Calculations on H_i near the SiO2/Si0.75Ge0.25(110) interface, Si0.75Ge0.25 strained to Si (Si0.75Ge0.25 side of interface 2, 0.6 Å in, coordinated by 2 Si when charged +1 and by 1 Si when charged -1) with HISS (remark: one site in one model; shallow levels aren't counted) yield a thermodynamically stable charge state for EF at the Si0.75Ge0.25 valence band maximum of 1 e and a charge state with the lowest formation energy for EF at the CBM of Si0.75Ge0.25 of -1 e.